DFT results

With PBEsol, we obtain for Zr2AgCu (space group P4mm) a K0 of 124 GPa.
Calculations on ScAg5 (space group P4/mmm) with r²SCAN yield a lowest optical-branch frequency at the BZ center (negative for an imaginary mode) of 77.04 cm-1.
With PBEsol, we obtain for KBiS2 (potassium bismuth sulfide) (space group R3m, no. 160) (at 3 GPa) (remark: without LO-TO splitting) a highest-frequency Γ mode without LO–TO splitting of 268 cm-1.
Calculations on Bi2Ga2InP (space group I-4m2, no. 119) with optB88-vdW yield a D(E) averaged from about 0.2 eV below to about 0.2 eV above EF of 0.156 states/eV per atom.
Calculations on Cd2InKSe4 (space group I-42m, no. 121) with evGW0@r²SCAN yield a calculated band gap of 1.74 eV.
Calculations on CoCr2SnO6 (space group R3) with r²SCAN yield a D_calc of 6.016 g/cm3, a mean distance to the closest neighbouring atom of 1.984 Å, a lattice parameter a of 5.130 Å, a c-axis lattice parameter of 13.72 Å and a mean bond length between the Co site and its 6 nearest neighbours of 2.114 Å.
Calculations on In3Mg3PdRh2 (space group P-62m, no. 189) with MS2 yield an E_f of -0.43 eV per atom.
With PBEsol, we obtain for Ti3N4 (titanium(IV) nitride) (space group R-3m, no. 166) (on the lattice of Zr3N4) a lowest optical-branch frequency at the BZ center (negative for an imaginary mode) of -327.0 cm-1.
With HSE06+D3, we obtain for XeF2 (xenon difluoride) (space group I4/mmm, no. 139) (at 6 GPa) (remark: without LO-TO splitting) a highest-frequency Γ mode without LO–TO splitting of 535 cm-1.
With r²SCAN, we obtain for AlC2Zr3 (space group P63/mmc, no. 194) (on the lattice of Ti3AlC2) a phonon-limited in-plane resistivity ρab at 300 K of 25.76 uOhm cm, an e-ph resistivity at 300 K (I ∥ c) of 91.05 uOhm cm, an electron-phonon coupling constant λ of 0.489 and an electron mean free path at 300 K of 8.178 nm.
Calculations on InPd2Sr (space group R-3m, no. 166) with MACE-MPA-0 (machine-learned potential) yield an atomic volume of 24.6 A^3/atom.
Calculations on H2PtSr (space group R-3m, no. 166) with DSH yield a calculated minimum direct band gap of 2.152 eV.